compound  symmetry  system  experiment  functional  remark  result
BaCa3Zn4Ge4  C2/m  -2.4% uniaxial strain along [001], other dimensions held  -  GGA-PBEsol  without LO-TO splitting  maximum zone-center phonon frequency (no LO-TO splitting) 252 cm^-1
Ir3Au  Cmmm  on the lattice of Pt3Au  -  HSE  doubtful  average Fermi velocity 4.199 10⁵ m/s
NaIrS2  R3m  -  -  GGA-PBEsol  without LO-TO splitting  maximum zone-center phonon frequency (no LO-TO splitting) 344 cm^-1
monteponite (cadmium oxide)  -  -  -  vdW-DF  -  density of states within about 0.4 eV of the Fermi energy 0.386 states/eV per atom
Hf4Se4TeS3  P3m1  -  -  rVV10  -  cell volume per atom 25.7 Å³/atom
TiAgInSn  Pmmm  -  -  r²SCAN  -  density of states within about 0.2 eV of the Fermi energy 0.461 states/eV per atom; average Fermi velocity 4.789 10⁵ m/s; unscreened plasma energy averaged over polarisation directions 4.479 eV; orientationally averaged ρλ figure of merit 15.61 10⁻¹⁶ Ω m²
zinc-blende aluminum antimonide  -  -1.2% biaxial strain in the (001) plane  unstrained AlSb (F-43m): smallest direct gap = 2.22 eV (300 K, optical)  DD-RSH-CAM  -  calculated min. direct gap 2.079 eV
Ti2VNi  P4/mmm  -  -  HSE  -  cell volume per atom 14.0 Å³/atom
SrGeS2  R-3m  -  -  HSE  -  ΔEf -1.12 eV atom⁻¹
Sc2Te  P63mc  -  -  r2SCAN+D3(BJ)-ATM  -  ΔEf -0.71 eV atom⁻¹
GaAlBAs3  P3m1  +3% biaxial strain in the (0001) plane  -  SevenNet-0 (machine-learned potential)  -  strain energy 14.02 meV/atom; mean biaxial stress (tension positive) 3.643 GPa
Ti2Pt2AlSb  I-42d  -  -  r²SCAN  -  minimum optical phonon frequency ω_min at the Γ point (imaginary modes negative) 97.27 cm^-1; average lattice thermal conductivity at 300 K 15.09 W/(m K); phonon thermal conductivity perpendicular to the c-axis at 300 K 15.42 W/(m K); κL along the c axis at 300 K 14.41 W/(m K); average lattice thermal conductivity of the isotopically pure crystal at 300 K 15.24 W/(m K)
InAgCu2Sn8  I4/mmm  -  -  r²SCAN  without LO-TO splitting  maximum zone-center phonon frequency (no LO-TO splitting) 150 cm^-1
Zr4Ni4AlGaSb2  I-4  -  -  HSE  -  calculated band gap Eg 0.77 eV
BaNiO3 (barium nickelate)  P6_3mc  +2% biaxial strain in the (0001) plane, other dimensions held  -  HSE  -  calculated min. direct gap 3.201 eV
Ba6Bi3IBr2  C2/m  -  -  GGA-PBEsol  doubtful  static εr 17.3
VRe  Pm-3m  -  -  r²SCAN  -  density of states within about 0.2 eV of the Fermi energy 0.443 states/eV per atom; average Fermi velocity 5.245 10⁵ m/s
GeAlSbSe  P3m1  -  -  r2SCAN+rVV10  -  cell volume per atom 27.7 Å³/atom
Rb2CdF4  I4/mmm  -  -  GGA-PBEsol  -  Debye temperature derived from elastic moduli 240.6 K
NbWGe2Si2  Cmmm  -  -  r²SCAN  -  ΔEf -0.20 eV atom⁻¹
Ba3Ti2Se6  I4/mmm  on the lattice of Ba3Ti2S6  -  GGA-PBEsol  -  density of states within about 0.4 eV of the Fermi energy 0.569 states/eV per atom
tetragonal hafnium oxide  -  +3.6% shear strain between [001] and [110]  unstrained HfO2 (phase not stated): band gap = 5.8 eV (approximate)  HSE  -  calculated band gap Eg 6.38 eV
GaAlSe2  P-6m2  -  -  rVV10  -  cell volume per atom 25.8 Å³/atom
SrMgS4  I222  -  -  DD-RSH-CAM  -  calculated band gap Eg 3.22 eV
Ge2ZrTiO8  Cmm2  -  -  DSH  -  calculated band gap Eg 4.63 eV
GaGe2Sb  I-42d  at 6 GPa  -  MACE-MPA-0 (machine-learned potential)  -  minimum optical phonon frequency ω_min at the Γ point (imaginary modes negative) 30.80 cm^-1
WTiS3Te  P3m1  -  -  rVV10  -  incompressibility 51 GPa
Zr2Zn  I4/mmm  -  -  GGA-PBEsol  -  density of states within about 0.2 eV of the Fermi energy 1.090 states/eV per atom; average Fermi velocity 3.277 10⁵ m/s
ZnAl2B6  P6/mmm  -  -  RPA@r2SCAN  -  ΔEf 0.03 eV atom⁻¹
Ca4AsSeSCl  I-4m2  -0.5% uniaxial strain along [100]  -  DFT-LDA  -  cell volume per atom 23.6 Å³/atom
MgZn3Se2Te2  Amm2  -  -  PET-OMAD-S (machine-learned potential)  -  cell volume per atom 26.2 Å³/atom
Al3PAs2  P3m1  -  -  GGA-PBEsol  -  transverse acoustic velocity vT in polycrystalline form 3.551 km/s; Debye temperature derived from elastic moduli 419.2 K